V_O with two trapped H atoms in a-InGaZnO4 quenched at 3 K/ps, site mean | HSE06 (relaxed in HSE06) + transition-state theory with r2SCAN prefactors (remark: a learned potential made the glass; not checked against measurements; in r2SCAN it would probably ionise first at some sites) | log₁₀(k/s⁻¹), 2 M–H → H2 via the lowest barrier, charge state 0, 100 °C -3.3 | log₁₀(k/s⁻¹), 2 M–H → H2 via the lowest barrier, charge state 0, 250 °C 1.5